Computed values

Q: What does r2SCAN and r2SCAN+rVV10 give for Sn$_{2}$ZnSe$_{4}$ (No. 5)?
A: The ε$_{s}$ is 19.4.

Q: What does r²SCAN give for Ca$_{3}$SrF$_{8}$ (No. 221) (at T = 300 K)?
A: The κ$_{L}$ is 5.6 W/m-K, the isotope-pure lattice thermal conductivity (LTC) is 5.6 W/m-K, the lattice thermal conductivity including grain-boundary scattering (100 nm grains) is 4.4 W/m-K, the lattice thermal diffusivity (D$_{lat}$) is 2.2 mm²/s, the ρc_v is 2.59 MJ/(m³ K) and the heat-capacity-weighted mean anharmonic linewidth relative to frequency (%) is 3.1.

Task: estimate the r²SCAN result for Suzuki-type Li6MgBr8 (Fm-3m).
Answer: energy above the convex hull 4 meV per atom, E$_{coh}$ 3.19 eV per atom and ρ$_{calc}$ 3.54 g/cm^3

Task: estimate the r²SCAN result for holmium tin oxide (No. 227).
Answer: vibrational contribution to the free energy at 50 K 64 meV per atom, vibrational contribution to the free energy at 100 K 62 meV per atom, vibrational contribution to the free energy at 200 K 52 meV per atom, vibrational contribution to the free energy at 298 K 34 meV per atom, vibrational contribution to the free energy at 600 K -57 meV per atom and vibrational contribution to the free energy at 1000 K -233 meV per atom

Q: What does r²SCAN give for SnCr$_{4}$Se$_{8}$ (No. 216) (at T = 300 K)?
A: The 50% thermal conductivity accumulation frequency is 38 cm⁻¹ and the 90% thermal conductivity accumulation frequency is 77 cm⁻¹.

Q: What does HSE06 + spin-orbit coupling give for delafossite copper tantalum nitride (No. 166)?
A: The intrinsic conductivity per unit relaxation time (σ/τ) at T = 900 K is 0.0015 ×10¹⁸ per Ω m s.

Q: What does HSE06 + spin-orbit coupling give for holes in the valence band of majindeite (Mo$_{3}$Mg$_{2}$O$_{8}$) (remark: The holes are so heavy that they may hop rather than move in bands, which the calculation assumes)?
A: The Seebeck coefficient α for a doping density of 1e+18/cm³ at 900 K is 882 uV/K, the Seebeck coefficient α for a doping density of 1e+19/cm³ at 900 K is 684 uV/K, the Seebeck coefficient α for a doping density of 1e+20/cm³ at 900 K is 486 uV/K and the Seebeck coefficient α for a doping density of 1e+21/cm³ at 900 K is 286 uV/K.

Q: What does r2SCAN+rVV10 give for SnCdCu$_{2}$TeSe$_{3}$ (No. 8)?
A: The DOS at E$_{F}$ with SOC is 0.00 per eV per atom.

Task: estimate the r²SCAN result for KLuP2O7 (P21/c).
Answer: 1D u$_{rms}$(K) at 298 K 0.176 angstrom, 1D u$_{rms}$(Lu) at 298 K 0.084 angstrom, 1D u$_{rms}$(P) at 298 K 0.091 angstrom and 1D u$_{rms}$(O) at 298 K 0.127 angstrom

Q: What does HSE06 give for Cs3Ti2Cl9 (P63/mmc)?
A: The high-frequency dielectric constant is 3.05, the refractive index (RI) is 1.75, the birefringence δ is 0.008, the normal-incidence reflectance below the band gap is 0.074 and the electronic polarizability volume is 39.1 Å³ per formula unit.

Task: estimate the r2SCAN + spin-orbit coupling result for CdS (R3m).
Answer: Seebeck coefficient S of the undoped material at 900 K -702 uV/K

Task: estimate the HSE06 result for electrons in the conduction band of δ-germanium disulphide.
Answer: Seebeck coefficient α for a doping density of 1e+18/cm³ at room temperature -482 uV/K, Seebeck coefficient α for a doping density of 1e+19/cm³ at room temperature -288 uV/K, Seebeck coefficient α for a doping density of 1e+20/cm³ at room temperature -124 uV/K and Seebeck coefficient α for a doping density of 1e+21/cm³ at room temperature -63 uV/K